Calculations on Fe₅MnCoNi₅ (Cm) with PET-OMat-S (machine-learned potential) yield a VRH shear modulus G of 75.59 GPa, a VRH-averaged elastic modulus E of 187.5 GPa, a Γ-point frequency of the computational cell's topmost phonon branch of 285.3 1/cm, a ΔH_mix relative to Fe₅Co₂Ni₅ (C2/m) and Fe₅Mn₂Ni₅ (C2/m) of 9.775 meV per atom, an isotropic Poisson ratio (VRH) of 0.240 and a longitudinal wave speed cL in a polycrystal of 5.117 km s⁻¹.
With PET-OMat-S (machine-learned potential), we obtain for In₅GaN₄Sb₂ (Cm) a VRH shear modulus G of 27.61 GPa, a VRH-averaged elastic modulus E of 73.98 GPa and an isotropic Poisson ratio (VRH) of 0.340.
Calculations on IrRh₂Zn (I-4m2) with PET-OMAD-S (machine-learned potential) yield a VRH shear modulus G of 124.6 GPa, a VRH-averaged elastic modulus E of 318.5 GPa, a C11 of 362.3 GPa, a C12 of 184.8 GPa, a C13 of 179.1 GPa and a C33 of 344.0 GPa.
Calculations on Nd₂Bi₃SbO₈I₂ (I4mm) with SevenNet-0 (machine-learned potential) yield a VRH shear modulus G of 23.52 GPa, a VRH-averaged elastic modulus E of 61.31 GPa, a Γ-point frequency of the computational cell's topmost phonon branch of 520.0 1/cm, a ΔH_mix relative to NdBi₂O₄I (P4/mmm) and NdSb₂O₄I (P4/mmm) of -10.08 meV per atom, an isotropic Poisson ratio (VRH) of 0.303 and a longitudinal wave speed cL in a polycrystal of 3.311 km s⁻¹.